Calculated properties

one N atom replacing one O atom in a-InGaZnO4 at a reduced density of 5.24 g/cm³, defect charge 0, two Ga–N bonds of 1.87 and 1.92 Å and one Zn–N bond of 1.98 Å by r2SCAN (remark: a learned potential made the glass) → AIM charge q(N) of that atom -1.15 e
O-site N dopant in amorphous InGaZnO (In/Ga/Zn = 1/3/2), defect of charge 0, nitrogen–gallium bonds 1.92, 1.97 and 2.11 Å long by r2SCAN (remark: a learned potential made the glass) → AIM charge q(N) of that atom -1.24 e
O-site N dopant in amorphous InGaZnO (In/Ga/Zn = 2/1/3), charge 0, with N bonded to Zn at 1.92 Å, Zn at 1.99 Å, In at 2.13 Å, In at 2.36 Å by r2SCAN (remark: a learned potential made the glass) → AIM charge q(N) of that atom -1.21 e
nitrogen incorporated in place of oxygen in an amorphous In-Zn-O network (In-to-Zn ratio of 2 to 1), defect of charge 0, nitrogen–indium bonds 2.15, 2.17 and 2.18 Å long by r2SCAN (remark: a learned potential made the glass) → AIM charge q(N) of that atom -1.14 e